Calculated properties

We ran HSE06 on Sn at the Si position in Cd₂Si₂P₃As (C2) (with 8.33% tin) and found that its lattice constant a is 12.11 Å, its lattice constant b is 5.744 Å, its lattice constant c is 5.789 Å, its mean distance from the doped site to its 4 nearest neighbours is 2.514 Å and its change in volume per atom is 1.498 %.

We ran r2SCAN on Sn at the Ti position in C54-TiSi₂ (substituted fraction x = 1/12) and found that its lattice constant a is 4.778 Å, its lattice constant b is 8.311 Å, its lattice constant c is 8.638 Å, its mean distance from the doped site to its 10 nearest neighbours is 2.864 Å and its change in volume per atom is 2.424 %.

When In at the Cd position in CdZn₃Se₄ (cadmium zinc selenide) (Cm) (substituted fraction x = 1/4) is calculated with r2SCAN, the lattice constant a is 15.25 Å, the lattice constant b is 4.081 Å, the lattice constant c is 7.126 Å, the mean distance from the doped site to its 4 nearest neighbours is 2.683 Å and the change in volume per atom is 1.190 %.

We ran r2SCAN on PdPtNi₄B₂ (palladium platinum nickel boride) (Pm) and found that its lattice constant a is 2.954 Å, its lattice constant b is 6.764 Å, its lattice constant c is 4.393 Å, its density is 11.21 g/cm³, its mean distance to the nearest neighbour is 2.088 Å and its mean distance from Pt to its 13 nearest neighbours is 2.577 Å.

When Rb₂CuAuCl₂Br₄ (I4/mmm) is calculated with r2SCAN, the lattice constant a is 7.493 Å and the lattice constant c is 10.71 Å.

We ran HSE06 on Cu substituting for Sn in Sr2SnO4 (Cmce) (1 in 4) and found that its lattice constant a is 5.673 Å, its lattice constant b is 12.41 Å, its lattice constant c is 5.722 Å, its mean distance from the doped site to its 6 nearest neighbours is 1.946 Å and its change in volume per atom is -2.872 %.

We ran r2SCAN on Cr at the Sn position in Ba₄PbSn₃O₁₂ (barium lead tin oxide) (Im3̄m) (substituted fraction x = 1/6) and found that its lattice constant a is 8.292 Å, its mean distance from the doped site to its 6 nearest neighbours is 1.980 Å and its change in volume per atom is -1.736 %.

We ran r2SCAN on Cd at the In position (site 2 of 2) in Sc₃In₂Al₃N₈ (scandium indium aluminum nitride) (R3m) (with 16.7% cadmium) and found that its lattice constant a is 3.099 Å, its lattice constant c is 60.89 Å, its mean distance from the doped site to its 6 nearest neighbours is 2.337 Å and its change in volume per atom is 0.226 %.

We ran r2SCAN on vanadium at the Hf position (site 1 of 2) in Hf₄Zr₂C₅ (hafnium zirconium carbide) (R3̄m) (substituted fraction x = 1/12) and found that its lattice constant a is 3.579 Å, its lattice constant c is 42.89 Å, its mean distance from the doped site to its 4 nearest neighbours is 2.015 Å and its change in volume per atom is -1.860 %.

We ran r2SCAN on K₃Pb₂Cl₈ (potassium lead chloride) (P1̄) and found that its lattice constant a is 8.569 Å, its lattice constant b is 8.851 Å, its lattice constant c is 8.892 Å, its density is 2.745 g/cm³, its mean distance to the nearest neighbour is 2.836 Å and its mean distance from K to its 6 nearest neighbours is 3.150 Å.

We ran r2SCAN on TaSi₂C₃ (Cm) and found that its lattice constant a is 12.03 Å, its lattice constant b is 3.177 Å and its lattice constant c is 7.664 Å.

We ran r2SCAN on Bi at the Sb position (site 3 of 3) in Al₈P₂As₃Sb₃ (Cm) (substituted fraction x = 1/6) and found that its lattice constant a is 26.95 Å, its lattice constant b is 4.117 Å, its lattice constant c is 7.138 Å, its mean distance from the doped site to its 4 nearest neighbours is 2.666 Å and its change in volume per atom is 0.506 %.